First-principles data

r²SCAN shifted to the HSE06 gap run on PbGa2S4 (Fddd) finished: onset of direct absorption at 1 per μm = 3.40 eV, calculated onset above band gap = 0.17 eV, onset of direct absorption at 10 per μm = 3.72 eV, direct absorption at 589 nm = 0.00 per μm, efficiency of an ideal solar cell 0.5 μm thick by direct absorption = 1.6 %
r2SCAN meta-GGA run on La5Ru3Al2 (I213) finished: field gradient Vzz (Ru) = -16.1 ×10²¹ V/m², field gradient's asymmetry (Ru) = 0.78, quadrupole coupling size (Ru) = 179 MHz, highest NQR line (Ru) = 49.0 MHz, field gradient Vzz (Al) = 2.60 ×10²¹ V/m², field gradient's asymmetry (Al) = 0.00